Computed values

[transition-state theory on RPBE//r2SCAN+rVV10] amorphous SiO2 surface with an OH density of 4.1 nm⁻², reaction O-SiH3* + H2O → O-SiH2(OH)* + H2 (co-reactant's ligand exchange; following O-H* + SiH3(NiPr2) → O-SiH3* + HNiPr2; the grafted Si is bonded to one O of the surface), slab model with a 1.45 nm² lateral cell (remark: r2SCAN+rVV10 missed its lab check on barriers; one patch of a glass that a learned potential made): log10 of the surface reaction rate constant in s⁻¹, starting from the adsorbed state, at 300 °C = -1.8, log10 of the surface reaction rate constant in s⁻¹, starting from the adsorbed state, at 400 °C = -0.1
[PBE0-D3(BJ)] gas-phase reaction SiF(CH3)3 → Si(CH2)(CH3)2 + HF (remark: not checked against measurements): ΔH_298K of reaction = 360.9 kJ mol⁻¹, ΔS at 298 K and 1 bar = 147 J/(mol K)
[PBE0-D3(BJ)] gaseous GeCl4(OH2): shortest Ge-Cl distance, centre to ligand = 2.105 Å, maximum centre–ligand Ge–Cl bond distance = 2.119 Å, d_Ge-O (central atom-ligand bond) = 3.357 Å, IAO atomic charge at the Ge center = 1.04 e, net atomic charge of the central germanium atom by Bader partitioning = 2.00 e
[r2SCAN ΔSCF] low-density amorphous InGaZnO4 (4.75 g/cm³), In atom (with a share of the trapped electrons; neighbours O at 2.12, 2.17, 2.20 and 2.57 Å; nearest metal Ga at 2.95 Å; 1.68 Å from the defect) at an O vacancy (charge 0; the missing O was bonded to 1 In, 1 Ga and 1 Zn; nearest metals In at 1.7 Å, Ga at 1.7 Å, Zn at 2.4 Å, Ga at 3.0 Å and Zn at 3.7 Å) (remark: not checked against measurements; a learned potential made the glass): indium 3d core-level binding energy minus its mean value in the film without defects = -0.08 eV